Simulation summary

C10H6O6 [C2/c, no. 15], under 1.5 GPa / optB88-vdW / average electron effective mass 2.75 m₀
AgBC4P4 [P-43m] / DFT-LDA / average electron effective mass 1.95 m₀
C16H11ClO [P1, no. 1], +1.5% strain applied along the [010] axis / r²SCAN+D3(BJ) (remark: doubtful: the cell may not be fully relaxed) / average electron effective mass 5.86 m₀
C4H5N3O2 [P1, no. 1], -1% strain applied along the [010] axis / r²SCAN+D3(BJ) (remark: doubtful) / average electron effective mass 2.59 m₀
Al4ZrGeS10 [Amm2, no. 38] / TASK (remark: doubtful) / average electron effective mass 1.24 m₀
Cs4BiAsO5 [Cm] / GGA-PBEsol / average electron effective mass 1.58 m₀
platinum pernitride (PtN2) [Pa-3, no. 205], biaxially strained by -1.6% in the (001) plane / GGA-PBEsol (remark: doubtful) / average electron effective mass 0.55 m₀
Cs2MgGe [Cmcm, no. 63] / r²SCAN / average electron effective mass 0.17 m₀
SrAuO2 [C2/m], -1.5% uniaxial strain along [010], other dimensions held / HSE / average electron effective mass 0.52 m₀
Rb2CaMgSb2 [P-4m2, no. 115] / vdW-DF3-opt2 / average electron effective mass 0.15 m₀
Pb5Se4Te [R3m] / GGA-PBEsol / average electron effective mass 0.35 m₀
GaNF [C2/m] / optB86b-vdW / average electron effective mass 1.60 m₀
HgGa4As4Se [R3m] / r²SCAN-L / average electron effective mass 0.03 m₀
GeSSe [Ima2, no. 46] / rVV10 / average electron effective mass 0.51 m₀
21R-silicon carbide, under 2 GPa / GGA-PBEsol / average electron effective mass 0.50 m₀ [measured: SiC (phase not stated) at ambient pressure: electron mass = 0.6 m_e]
wurtzite ZnO [P63mc], -1.2% biaxial strain in the (10-10) plane / SCAN+rVV10 / average electron effective mass 0.18 m₀ [measured: unstrained ZnO (P63mc): electron mass = 0.24 m_e (298 K)]
Pb3Mg2Se2Te3 [Immm, no. 71] / r²SCAN / average electron effective mass 0.29 m₀
barium orthosilicate (Ba2SiO4) [P2_1/m, no. 11], biaxially strained by -1.2% in the (100) plane / GGA-PBEsol / average electron effective mass 0.43 m₀
LiGeBiS3 [P3m1] / r²SCAN / average electron effective mass 0.31 m₀
AgScS2 [P3m1] / GGA-PBEsol / average electron effective mass 0.82 m₀
TeAsI [P21/m] / r²SCAN+D3(BJ) / average electron effective mass 0.24 m₀
Li2Ti7Nb6O30 [P3, no. 143] / HSE (remark: doubtful) / average electron effective mass 1.90 m₀
AuH4WNTe4 [I-4, no. 82] / DFT-LDA / average electron effective mass 0.75 m₀
Ga2Si2O7 [C2/m, no. 12], -2.4% strain applied along the [001] axis / GGA-PBEsol / average electron effective mass 0.38 m₀